| Crystal | Symmetry | Functional | Result |
|---|---|---|---|
| AgRh₂Y₅ | I4/mcm | r2SCAN | interband contribution to ε2 at 0.5 eV 65; interband contribution to ε2 at 0.75 eV 51; interband contribution to ε2 at 1 eV 45; interband contribution to ε2 at 1.25 eV 33; interband contribution to ε2 at 1.5 eV 23; interband contribution to ε2 at 2 eV 16 |
| CaSr₂Zn₂ | P4/mbm | r2SCAN | reflectivity (450 nm) 73 %; reflectivity (550 nm) 71 %; reflectivity (633 nm) 76 %; reflectivity (650 nm) 76 % |
| PdPtSe₄ | P2/m | r2SCAN+rVV10 | ⟨q_Bader⟩(Pd) 0.28 e; ⟨q_Bader⟩(Pt) 0.15 e; ⟨q_Bader⟩(Se) -0.11 e |
| Pd₁₂Te₃V | P4/mmm | r2SCAN | ΔEf -0.19 eV atom⁻¹ |
| SrPtSi3 | I4mm | r2SCAN | average Bader volume per Sr atom 17.0 Å^3; average Bader volume per Pt atom 25.8 Å^3; average Bader volume per Si atom 16.6 Å^3 |
| zinc selenate | Pnma | r2SCAN | volume per atom 12.5 Å^3/atom |
| Ca₈InPd₂ | C2/m | r2SCAN | volume per atom 31.5 Å^3/atom |
| AgCa₆Pt₅ | Cmmm | r2SCAN | K0 72 GPa |